Computed values

With PET-OMAD-S (machine-learned potential), we obtain for Sb substituting for Bi in Ti6ZnBi [Pm-3] (1 in 4) a substitution energy of -1.00 eV.
With HSE06, we obtain for a Br-on-O substitution (Br_O) in YVO4 [I41/amd] (1 in every 24 substituted) (remark: doubtful: it includes the strain energy of another functional's geometry) a substitution energy of 4.17 eV.
Calculations on a Mg-on-Li substitution (MgLi) in LiBa2RuO6 [R-3m] (1 in every 4 substituted) with SevenNet-l3i5 (machine-learned potential) yield a substitution energy of -2.69 eV.
Calculations on a N-on-C substitution (NC) in RbCuC2 [P42/mmc] (1 in every 16 substituted) with r2SCAN yield a substitution energy of -0.62 eV.
Calculations on a S-on-O substitution (S_O) (site 2 of 3) in SrHfV2O8 [C2/m] (1 in every 32 substituted) with HSE06 yield a substitution energy of 2.31 eV.
With SevenNet-0 (machine-learned potential), we obtain for an I-on-Te substitution (ITe) in ordered YTe0.5Se0.5 [P4mm] (1 in every 8 substituted) a substitution energy of 1.05 eV.
With LDA, we obtain for a Mo-on-W substitution (MoW) in WIrO6 [Fm-3m] (1 in every 4 substituted) (remark: doubtful: it includes the strain energy of another functional's geometry) a substitution energy of 0.95 eV.
With PBEsol, we obtain for a Ga-on-Al substitution (GaAl) (site 2 of 2) in MnFeAl2 [I-4m2] (1 in every 18 substituted) a substitution energy of 0.17 eV.
Calculations on a Pt-on-Ni substitution (PtNi) in Ti2Ni [Fd-3m] (1 in every 8 substituted) with AM05 (remark: doubtful: it includes the strain energy of another functional's geometry) yield a substitution energy of -1.18 eV.
Calculations on Pb substituting for Ga in Mo3GaSe3 [P63/m] (1 in 4) with LDA (remark: doubtful: it includes the strain energy of another functional's geometry) yield a substitution energy of 0.20 eV.
Calculations on a Lu-on-Zr substitution (LuZr) in rock-salt ZrN [Fm-3m] (1 in every 27 substituted) with rev-vdW-DF2 (remark: doubtful: it includes the strain energy of another functional's geometry) yield a substitution energy of -0.13 eV.
With PET-OMat-S (machine-learned potential), we obtain for a Ta-on-vanadium substitution (Ta_V) in VNi3Se4 [P-43m] (1 in every 4 substituted) a substitution energy of 0.24 eV.
Calculations on Al substituting for Ge in Co6SiGe2 [P-62m] (1 in 6) with PET-OMat-S (machine-learned potential) yield a substitution energy of -0.36 eV.
Calculations on As substituting for Te (site 1 of 2) in Hf5S2Se6Te2 [P3m1] (1 in 6) with rVV10 yield a substitution energy of 0.91 eV.
Calculations on a Cu-on-Pt substitution (CuPt) in PtZn3 [Pm-3m] (1 in every 8 substituted) with SevenNet-0 (machine-learned potential) yield a substitution energy of 1.13 eV.
With PBEsol, we obtain for a W-on-Ag substitution (WAg) in chalcopyrite AgGaTe2 (1 in every 8 substituted) a substitution energy of 3.88 eV.
With PBEsol, we obtain for C substituting for N in B5N4P [I-4] (1 in 16) a substitution energy of 3.21 eV.
Calculations on C substituting for N in Hf3GaN2 [P63/mmc] (1 in 16) with PET-OMat-S (machine-learned potential) yield a substitution energy of 1.30 eV.
Calculations on Ga substituting for Ge in La4Ge2As [I-42d] (1 in 8) with r2SCAN yield a substitution energy of 0.91 eV.
With PBEsol, we obtain for a Te-on-As substitution (TeAs) (site 1 of 4) in GaAl4NAs4 [Cm] (1 in every 20 substituted) a substitution energy of 0.62 eV.
Calculations on a Ti-on-In substitution (TiIn) (3-fold site) in In3Se4 [R-3m] (1 in every 12 substituted) with r²SCAN+rVV10 (remark: doubtful) yield a substitution energy of -1.06 eV.
Calculations on a Sn-on-Al substitution (SnAl) in TiCo2Al2 [I4/mmm] (1 in every 10 substituted) with AM05 (remark: doubtful: it includes the strain energy of another functional's geometry) yield a substitution energy of 0.76 eV.
Calculations on an As-on-Te substitution (AsTe) (next to 3 Sb) in a sheet of ScSbSe2Te (1 in every 6 substituted) with HSE06 (remark: doubtful: it includes the strain energy of another functional's geometry) yield a substitution energy of 0.72 eV.
Calculations on an Al-on-B substitution (AlB) in HfB2 [P-3m1] (1 in every 36 substituted) with HSE06 yield a substitution energy of 3.85 eV.